Computed values

According to LAK on r2SCAN geometries, an In atom (bonded to 6 O; 3.98 Å from the defect) at an O vacancy (charge 0; the missing O was bonded to 3 In and 1 Ga; nearest metals In at 1.7 Å, Ga at 1.8 Å, In at 2.4 Å, In at 2.6 Å and Zn at 3.3 Å) in InGaZnO₄ (amorphous, low density, 5.53 g/cm³) (remark: such values missed their lab check, which had only other elements; a learned potential made the glass) has a nuclear quadrupole interaction constant C_Q(¹¹⁵In) of -154 MHz.
At the r²SCAN level, O on As's site at the antiphase boundary on (110) in AlAs (space group F4̄3m, cubic) (after a lateral shift from the ideal structure, charge state +1) (remark: the charge may not stay on the guest) shows a nearest-neighbor distance of O on the site nearest the fault plane of 1.837 Å and a shortest interatomic distance to O at a site far from the fault of 1.926 Å.
According to PBEsol + Boltzmann transport with a constant mean free path, TlCu₄Se₃ (space group P4/mmm, tetragonal) (r2SCAN-relaxed structure) (remark: not checked against measurements) has a transverse Lorentz-force magnetoresistance Δρ/ρ (mean over three axes, B × MFP = 100 T nm) of 1.6 %, a transverse Lorentz-force magnetoresistance Δρ/ρ (mean over three axes, B × MFP = 1000 T nm) of 61 %, an ordinary (orbital) longitudinal magnetoresistance averaged over three axes at a field–mean-free-path product of 100 T nm of 0.78 % and an ordinary (orbital) longitudinal magnetoresistance averaged over three axes at a field–mean-free-path product of 1000 T nm of 24 %.
According to optB88-vdW//rev-vdW-DF2, SiH₃SiH₂_ads on ruthenium (0001) (remark: the same calculation in rev-vdW-DF2 missed its lab check; an adsorbate has partly split; some starts fell apart, so it may be short-lived) has a formation energy relative to SiH₄(g) and H₂(g) of -4.14 eV.
At the CCSD(T)//ωB97X-D3(BJ) level, OH⁻ formation from gaseous Lu(OH)₃ by electron-induced ion-pair dissociation, leaving Lu(OH)₂⁺ (remark: not checked against measurements) shows a minimum energy thermochemically required for the reaction at 0 K of 9.46 eV.
According to rev-vdW-DF2, CN adsorbed on Si-terminated ZrSi2(021) (axes c < a < b) (remark: this method missed its lab check) has a ΔE_form with CH₄, NH₃ and H₂ gases as the energy reference of 1.86 eV.
At the r²SCAN level, Lu₅Tl₃ (space group P6₃/mcm, hexagonal) shows a lattice constant a of 8.777 Å and a lattice parameter c of 6.439 Å.
According to PBEsol on r2SCAN+rVV10 geometries, an unsupported 4-cation-layer ZrO₂ (001) slab cleaved from the monoclinic P21/c phase (2 O replaced by 2 F apiece on each surface per 27 Å² cell) (remark: not checked against measurements) has a surface energy per unit area (mean of both faces, relative to the crystal and free HF and H2O at 0 K) of -0.91 J/m², an E − E_ref (ref.: bulk monoclinic P21/c with isolated HF and H₂O at 0 K) of -382.6 meV per cation, a formation energy of the F-substituted slab from the clean slab and HF with loss of H₂O, per O replaced by 2 F (negative if favourable) of -2.040 eV and an absolute vacuum-level difference between the two surfaces of 0.01 eV.